Simulation summary

In2Al2AsBi3 (P-4m2)
functional: LDA
B0: 48 GPa

BaSrBiTaO6 (R3)
functional: SevenNet-0 (machine-learned potential)
B0: 111 GPa

TiPd4 (I4/m)
functional: PBEsol
B0: 201 GPa

CdHgZn2Te4 (P3m1)
functional: PET-OMat-S (machine-learned potential)
B0: 37 GPa

SrLaInSn (F-43m)
functional: BEEF-vdW
B0: 36 GPa

CaPdAgZn (R3m)
functional: PBEsol
B0: 55 GPa

MgHg4Se2Te3 (R3m)
functional: PET-OMat-S (machine-learned potential)
B0: 36 GPa

FrGaS2 (C2/c)
functional: PBEsol
B0: 16 GPa

Hf2TaC3 (P-3m1)
functional: PET-OMat-S (machine-learned potential)
B0: 255 GPa

AgAlSeTe (I212121)
functional: PBEsol
B0: 54 GPa

RhIn2 (P4/mmm)
functional: PET-OMat-S (machine-learned potential)
B0: 85 GPa

BaSbAuTe3 (P21/m)
functional: PBEsol
B0: 33 GPa

Ag2CdGeTeSe3 (Cm)
functional: MACE-MPA-0 (machine-learned potential)
B0: 39 GPa

RuAgBi2O6 (R3)
functional: PBEsol
B0: 77 GPa

MnNi2Zn4 (R-3m)
functional: PBEsol
B0: 106 GPa

LaScP2 (P4/mmm)
functional: HSE06
B0: 84 GPa